First-principles data

trigonal MoO6PaPu [No. 163]; r2SCAN; effective mass of holes in the a–b plane: 8.7 m_e; c-axis hole effective mass: 2.2 m_e
K2AmCl8 [C2/m]; r2SCAN+rVV10; hole eff. mass (12° from [101]): 2.1 m_e; hole eff. mass (6° from [10−1]): 11 m_e; hole effective mass along b: 12 m_e
CsGdHgTe3 [Cmcm]; r2SCAN+rVV10; m*h,a: 0.21 m_e; c-axis hole effective mass: 1.1 m_e; hole effective mass along b: 2.3 m_e
rhombohedral Hf2Ru3Sb2 [No. 160]; r2SCAN; effective mass of holes in the a–b plane: 0.41 m_e; c-axis hole effective mass: 0.36 m_e
orthorhombic CrLi3O4 [No. 19]; r2SCAN+U; m*h,a: 5.1 m_e; c-axis hole effective mass: 38 m_e
triclinic Br4CsCuLi [No. 2]; r2SCAN+rVV10; hole eff. mass (20° from [1−10]): 2.9 m_e; hole eff. mass (14° from [110]): 4.3 m_e; valence-band hole effective mass at an angle of 15° to the reciprocal axis c*: 21 m_e
monoclinic K2O6Sr2U [No. 12]; r2SCAN; hole effective mass along b: 7.1 m_e; hole effective mass at 5° from the a axis: 8.6 m_e; valence-band hole effective mass at an angle of 5° to the reciprocal axis c*: 35 m_e
MgCO3 [P321]; r2SCAN; effective mass of holes in the a–b plane: 2.3 m_e
monoclinic Cl2F4K2Ru [No. 12]; r2SCAN; valence-band hole effective mass at an angle of 4° to the reciprocal axis c*: 28 m_e; hole effective mass along b: 35 m_e
RbZnIF2 [Cmcm]; r2SCAN+rVV10; m*h,a: 1.1 m_e; c-axis hole effective mass: 1.6 m_e
tetragonal BaKO4Pu [No. 107]; r2SCAN; effective mass of holes in the a–b plane: 3.0 m_e; c-axis hole effective mass: 27 m_e
Li2Ca2IrO6 [C2/m]; r2SCAN; hole effective mass along b: 9.6 m_e; hole effective mass at 3° from the c axis: 10 m_e; effective hole mass along a direction tilted 3° from the normal to the b–c plane: 22 m_e